In₅S₈Tl (C2/m, #12) | DFT-r2SCAN | net spin moment: 0.00 μB/atom
Bi2Mn4Se7 (R3m) | r2SCAN+rVV10 | net spin moment: 0.00 μB/atom